Computed values

Q: What does r2SCAN+U ΔSCF, scaled to measurement give for Ba$_2$H$_3$(BH$_4$) [P3m1]?
A: The estimated lowest Eu²⁺ 4f→5d absorption energy is 2.79 eV.

Q: What does r2SCAN+U ΔSCF estimate, scaled to measurement give for K$_4$NaAlO$_4$ [I222] (site: K)?
A: The estimated lowest Eu²⁺ 4f→5d absorption energy is 1.99 eV.